Calculated properties

Task: estimate the DFT (r2SCAN) result for the (11-20) surface of In5P2AsSb2 [R3m] (8.7 Å film).
Answer: surface energy γ 0.5 J/m2